Calculated properties

With PBEsol, we obtain for BaSrRu2O6 [P4/mmm] an E_f of -1.84 eV per atom. Calculations on cubic OsFeSr2O6 [Fm-3m, #225] (+3% biaxial strain parallel to (111)) with PBE yield a spin polarisation in the vicinity of the Fermi level of 40.40 % and a maximum spin magnetic moment on a single atom of 3.672 Bohr magnetons. Calculations on perovskite KNiF3 [Pm-3m] (+0.8% biaxial strain in the (001) plane) with HSE06 (remark: doubtful) yield a calculated E_gap of 0.00 eV. In the lab, unstrained KNiF3 (cubic perovskite, Pm-3m) shows a band gap of 6.2 eV (approximate value). With r2SCAN, we obtain for tetragonal yttrium dicarbide a density of electronic states g(E) within roughly 0.2 eV on either side of the Fermi level of 0.249 states/eV per atom and an average v_F of 9.603 10⁵ m/s.